First-principles data

With HSE06, we obtain for MnAu₂Ag(1 0 0) surface in I4̄m2 (film 4.0 angstroms in thickness) (remark: doubtful) an electronic density of states near the Fermi level (within about 0.2 eV) of 0.350 states/eV per atom and a DOS spin polarization near EF of 0.95 %.
With PBEsol, we obtain for Auᵢ (q = 0) in La₄Pt₃Au in Pmm2 (calculated in a cell of 32 atoms) an electronic density of states near the Fermi level (within about 0.4 eV) of 0.706 states/eV per atom.
With HISS, we obtain for the (10-10) surface of La2Pd3Zn6 in P-62m (6.6 Å film) an electronic density of states near the Fermi level (within about 0.2 eV) of 0.473 states/eV per atom.
Calculations on V_Pd (q = 0) in CaPd₂Sn in Pmmn (calculated in a cell of 32 atoms) with r²SCAN yield an average outward displacement of the defect's nearest neighbors of -0.026 Å and a largest host-atom relaxation distance of 0.126 Å.
With r²SCAN, we obtain for AuAg₃In(112̄0) surface in R3m (film 5.9 angstroms in thickness) an average nearest-neighbor distance of 2.770 Å, a vertical distance between the film's topmost and bottommost nuclei of 5.427 Å and a shortest nearest-neighbor distance of 2.675 Å.
With HSE06, we obtain for MoPd₃(112̄0) surface in R3̄m (film 6.9 angstroms in thickness) a calculated band gap of 0.00 eV.
Calculations on C substituting for O (site 1 of 4) in BaNb7O9 in P4/mmm (1 in 18) with PBEsol yield an electronic density of states near the Fermi level (within about 0.4 eV) of 0.309 states/eV per atom.
Calculations on Ni₄Au₃In₃ in P2/m with PBEsol yield an atomic volume of 16.4 Å³/atom.
With TM, we obtain for Pdᵢ (q = 0) in Sr₃Pd₄Sb₄ in Immm (calculated in a cell of 33 atoms) an electronic density of states near the Fermi level (within about 0.4 eV) of 0.446 states/eV per atom.
Calculations on Ta₅Ru₃(1 1 0) surface in P4/mmm (film 11.2 angstroms in thickness) with PBEsol yield a surface energy γ of 2.59 J m-2.
With r²SCAN, we obtain for KNaTl₂O₂(0 1 0) surface in Cm (film 7.1 angstroms in thickness) a surface energy γ of 0.28 J m-2.
Calculations on Au₃Cu(112̄0) surface in R3̄m (film 8.5 angstroms in thickness) with WC (remark: doubtful: it includes the strain energy of another functional's geometry) yield a surface energy γ of 1.65 J m-2.
Calculations on Fe_Mo (next to 8 Mo) in ordered W₀.₃₇₅Mo₀.₆₂₅ in Im3̄m (1 out of 20) with r²SCAN yield an electronic density of states near the Fermi level (within about 0.4 eV) of 0.522 states/eV per atom, a DOS spin polarization near EF of 4.89 % and a largest local magnetic moment (spin contribution) of 3.048 Bohr magnetons.
Calculations on Au_Sn in kesterite CZTS (1 out of 4) with r²SCAN (remark: doubtful) yield an energy of substitution of 2.06 eV.
Calculations on V_Ta (q = 0) in Ta₄WRu₃ in I4/mmm (32-atom host supercell, chemical potentials taken from the elemental phases) with PBEsol yield a formation energy E_f of 2.02 eV.
With PBEsol, we obtain for KTl₂Br₃(0 1 0) surface in Immm (film 13.1 angstroms in thickness) an electron affinity χ of 2.42 eV.
With r²SCAN+rVV10, we obtain for Pb_Ga (site 2 of 2) in BaGa₄O₇ in Pmn2₁ (1 out of 16) (remark: doubtful: it includes the strain energy of another functional's geometry) an energy of substitution of 3.79 eV.
Calculations on the (10-10) surface of Zr3Pt2PdZn3 in P-62m (18.6 Å film) with SOGGA yield a work function Φ of 4.00 eV.
With HSE06, we obtain for Si_C (site 1 of 3) in silver carbonate in P6̄ (1 out of 6) (remark: doubtful: it includes the strain energy of another functional's geometry) an energy of substitution of -2.09 eV.
Calculations on C_N (site 1 of 5) in InAl₅N₅As in P3m1 (1 out of 15) with HISS yield an electronic density of states near the Fermi level (within about 0.4 eV) of 0.041 states/eV per atom.
Calculations on Mg₄RhNi(1 0 0) surface in I422 (film 9.3 angstroms in thickness) with r²SCAN yield an average nearest-neighbor distance of 2.589 Å, a vertical distance between the film's topmost and bottommost nuclei of 8.218 Å and a shortest nearest-neighbor distance of 2.552 Å.
Calculations on Ta5W4Ru in P4/mmm with r²SCAN+SOC (remark: doubtful: it includes the strain energy of another functional's geometry) yield an E_f of -0.19 eV atom⁻¹.
Calculations on Co₂Pd₂Ni₃(1 0 0) surface in Imm2 (film 5.1 angstroms in thickness) with PBEsol yield a work function Φ of 4.61 eV.
With r²SCAN+rVV10, we obtain for CaNi₄Ge₆ in I4̄2m an atomic volume of 15.5 Å³/atom.
With r²SCAN, we obtain for Ge₁₁Si in Pm a unit-cell edge length a of 6.915 Å, a lattice parameter b of 4.001 Å and a lattice constant c of 9.782 Å.
Calculations on TaTi₂SnS₈ in P2/m with rev-vdW-DF2 yield an atomic volume of 20.1 Å³/atom.
Calculations on Nb_Zr in HfZr₂TiSi₈ in Amm2 (1 out of 8) with r²SCAN yield a unit-cell edge length a of 7.267 Å, a lattice parameter b of 3.632 Å, a lattice constant c of 14.42 Å, a mean dopant–neighbour distance over the 10 closest atoms of 2.770 Å and a per-atom volume change ΔV/V0 of -0.831 %.
With PBEsol, we obtain for Fe₆Co₅Ni(101̄0) surface in P3̄m1 (film 10.3 angstroms in thickness) a surface energy γ of 2.81 J m-2.
With r²SCAN, we obtain for Ti₆O₇ in C2/m a unit-cell edge length a of 9.878 Å, a lattice parameter b of 5.817 Å and a lattice constant c of 5.065 Å.
With HSE06, we obtain for Rb₂TiSb₂ in Ibam a unit-cell edge length a of 7.867 Å, a lattice parameter b of 14.94 Å, a lattice constant c of 6.995 Å, a D_calc of 3.735 g cm⁻³, an average nearest-neighbor distance of 3.115 Å and an average bond length from Ti to its 4 closest atoms of 2.679 Å.
With r²SCAN, we obtain for ZnN₆ in C2 a unit-cell edge length a of 10.98 Å, a lattice parameter b of 5.632 Å and a lattice constant c of 7.183 Å.
Calculations on a two-dimensional crystal of diindium pentatelluride in C2/m (3 monolayers) with mTASK yield an electron affinity χ of 3.56 eV.